Calculated properties

a-SiO2 with a surface OH coverage of 4.1 per nm², reaction O-H* + HfCl4 → O-HfCl3* + HCl at a full inhibitor layer of trimethoxy(propyl)silane (bound by Si(nPr)(OMe)3 + H* → SiC5H13O2* + CH4O; 2.8 per nm²), surface cell area 1.45 nm² by r²SCAN+rVV10 (remark: not checked against measurements; one patch of a glass that a learned potential made; the slab has a lower form) -> reaction energy (from the separated reactants to the adsorbed products) -0.14 eV
NH2/NH-terminated amorphous Si3N4 (4.3 NH2/nm², 4.3 NH/nm²), reaction N-H* + Ti(NMe2)4 → N-Ti(NMe2)3* + HNMe2 (Ti(NMe2)4 = tetrakis(dimethylamido)titanium), surface cell area 1.16 nm² by HSE06-D3(BJ)//r²SCAN+rVV10 (remark: not checked against measurements; its edge-sharing tetrahedra may be unusually reactive; one patch of a glass that a learned potential made; the slab has a lower form) -> reaction energy (from the separated reactants to the adsorbed products) -0.94 eV, reaction energy (from the separated reactants to the separated products) -0.83 eV, desorption energy of the gaseous product 0.11 eV
RuO3(OH)(ads) → RuO3(ads) + OH(ads) on RuAl(100) with Al termination by optB88-vdW//rev-vdW-DF2 (remark: this method puts whole depositions too far uphill) -> reaction energy (each species adsorbed separately) 0.00 eV
elementary step SiH2F* + * → SiH2* + F* on Rh(211) by r²SCAN+rVV10//rev-vdW-DF2 (remark: not checked against measurements; a bond is so stretched that an adsorbate may be little more than its pieces; the slab's lower magnetic state isn't used) -> reaction energy (each species adsorbed separately) 0.42 eV
Al(CH3)* + H* → Al* + CH4* on the Mo(321) surface by optB88-vdW//rev-vdW-DF2 (remark: this method puts whole depositions too far uphill) -> reaction energy (each species adsorbed separately) 0.40 eV
F-terminated Si0.5Ge0.5(100)-(2×1) surface with one F per dimer atom, etch step (*Ge)2(*GeF)SiF + F2(g) → (*Ge)2SiF2 + *GeF2 (F2 breaking the Si-Ge dimer bond), starting geometry around one Si atom: Si-F bond of 1.59 Å, Si-Ge bonds of 2.38, 2.39 and 2.46 Å, in a cell of 1.22 nm² by RPBE//r²SCAN+rVV10 (remark: not checked against measurements; one random arrangement of the alloy) -> reaction energy (from the separated reactants to the product) -6.51 eV
reaction AlH(CH3)2Cl* + Rh(PF3)2* → Rh(CH3)(PF3)2* + AlH(CH3)Cl* on the Al/Rh-terminated RhAl(110) surface by RPBE//rev-vdW-DF2 (remark: this method puts whole depositions too far uphill; a bond is so stretched that an adsorbate may be little more than its pieces) -> reaction energy (each species adsorbed separately) 0.37 eV
clean ruthenium (0001) surface, reaction [C2H5O]* + Hf(NMe2)4 → NMe2* + [C2H5O]Hf(NMe2)3 (Hf(NMe2)4 = tetrakis(dimethylamido)hafnium) at a full inhibitor layer of ethanol (bound by EtOH → C2H5O* + ½ H2; 5.7 per nm²), less one molecule per cell,, surface cell area 1.57 nm² by r²SCAN+rVV10 (remark: not checked against measurements; the separated products may be too high) -> reaction energy (from the separated reactants to the separated products) 0.11 eV
methyl-terminated OSG (SiCOH) with Me/Si = 1.0 (Si22C22O33H66 cell), reaction Si-CH3 + HCl → Si-Cl + CH4 of one molecule with one Si-CH3 bond, at a typical Si–C linkage of 1.84 Å, target Si bonded to 3 O and 1 C, leaving C to 3 H and 1 Si, with Si–C–X angles of 109°, 112° and 112° by r²SCAN on r²SCAN+rVV10 geometries (remark: the same calculation in r2SCAN+rVV10 missed its lab check on reaction energies; the glass is a bond-switching model) -> reaction energy (from the free gas and the empty glass, with the by-product removed to the gas, negative if favourable) -1.10 eV
H/Si(100)-(2×1) with H-Si-Si-H dimers, etch step F2(g) → F (on a further Si) + F (on the site's own Si), with the surface's Si-Si (the named bond) parted (the first reaction of F2 near the Si-Si back bond of (*O)(*Si)(*SiH)SiH; O inserted in one of its back bonds), cell area 1.18 nm² by HSE06-D3(BJ)//r²SCAN+rVV10 (remark: not checked against measurements) -> reaction energy (from the separated reactants to the product) -5.94 eV
fluorinated monoclinic ZrO2(001), with 7.5 bridging F per nm², etch step *ZrF2 + HF(g) → *ZrF2-F + H (on 1 O) (HF splitting its H-F bond), 1.07 nm² supercell by RPBE//r²SCAN+rVV10 (remark: not checked against measurements) -> reaction energy (from the separated reactants to the product) -0.86 eV
the reaction Ir(acac)3* + H* → Ir(acac)2* + Hacac* on Ir(211), Hacac: acetylacetone (enol), acac: acetylacetonate by RPBE//rev-vdW-DF2 (remark: this method puts whole depositions too far uphill) -> reaction energy (each species adsorbed separately) -1.86 eV